DFT results

PBEsol on r²SCAN+rVV10 geometries run on isolated slab with 6 metal-atom layers built from bulk P21/c HfO₂ in the (001) orientation, 2×1 cell, bare, doped with 2 Y for Hf and 1 O vacancy per 53 Å² cell, dopants in the outermost cation layer (remark: not checked against measurements) finished: solution energy (taking up bixbyite Y2O3 and giving off monoclinic HfO2) = -0.276 eV per Y, change on doping in the vacuum-level step (face near the dopants minus far face) = -0.69 eV